DFT results

DFT (LDA) predicts that Ir6Zn3ZrAl2 [Immm, no. 71] (+1.5% biaxial strain in the (100) plane) has a density of states within about 0.4 eV of the Fermi level of 0.256 states/eV per atom.
PET-MAD-S 1.6 (machine-learned potential) gives PbCdSn2Te3Se [Pmmm, no. 47] (remark: doubtful: the cell and its end members may not have kept one structure) an energy of mixing from PbCdSn2Se4 and PbCdSn2Te4 in the Pmmm structure of 11.12 meV/atom.
PET-OMat-S (machine-learned potential) predicts that MoNiGa [Imma] has a formation energy of -0.21 eV/atom.
SOGGA predicts that Sc5C3N [P63mc, no. 186] (+4.5% shear strain between [0001] and [1-100]) (remark: doubtful: differences from other cells or methods may come from unequal k-meshes, smearings or other settings; without LO-TO splitting) has a highest zone-center phonon of 637 cm-1.
DFT-HSE06 predicts that RbBrF [I4/mmm, no. 139] has a volume of 27.6 Å³/atom.
r²SCAN+D4 predicts that MgBiO3 [R-3, no. 148] has a lowest optical phonon at the zone centre (negative if imaginary) of 96.33 cm⁻¹, a mean electronic relative permittivity of 5.951 and a long-wavelength refractive index (mean over directions) of 2.439.
PET-MAD-S 1.6 (machine-learned potential) predicts that Sc2InN3 [I4/mmm, no. 139] (+0.75% biaxial strain in the (001) plane) has a volume of 11.9 Å³/atom.
DFT-r2SCAN gives Ga3Al2N2P3 [I-4m2, no. 119] a volume of 16.0 Å³/atom.
DFT-HSE06 gives TaZr2Ge6 [C222, no. 21] a calculated band gap of 0.00 eV.
r²SCAN+rVV10 gives L12 Ni3Ge (-0.8% uniaxial strain along [111]) a density of states within about 0.2 eV of the Fermi level of 0.573 states/eV per atom, a mean Fermi velocity of 1.533 10⁵ m/s, an energy relative to the unstrained cell of 0.706 meV/atom and a uniaxial stress, positive in tension of -2.589 GPa.
DFT-PBEsol gives ScCuIn [F-43m, no. 216] a formation energy of -0.28 eV/atom.
DFT-PBEsol gives Ca2SrTi2O7 [I4/mmm, no. 139] (on the lattice of Ca2SrHf2O7) (remark: without LO-TO splitting) a highest zone-center phonon of 628 cm-1.
DFT-HSE06 predicts that Cu2HgSiSeTe3 [Cm, no. 8] has a calculated smallest direct gap of 0.826 eV.
AM05 predicts that Cr2FeCoAl8 [I4/mmm] (remark: not the ground state) has a formation energy of -0.22 eV/atom.
PBEsol on HSE06 bands with spin–orbit coupling gives MgSnTe2 [P3m1] an electron mobility at 300 K (mean over directions) of 66.00 cm²/(V s), an electron mobility at 300 K (in the basal plane) of 95.58 cm²/(V s), an electron mobility at 300 K (along c) of 6.853 cm²/(V s), a hole mobility at 300 K (mean over directions) of 48.25 cm²/(V s), a hole mobility at 300 K (in the basal plane) of 48.85 cm²/(V s) and a hole mobility at 300 K (along c) of 47.05 cm²/(V s).
r²SCAN+SOC predicts that ordered Ge0.8Sn0.2Te [Immm, no. 71] (remark: doubtful: it includes the strain energy of another functional's geometry) has a formation energy of -0.03 eV/atom.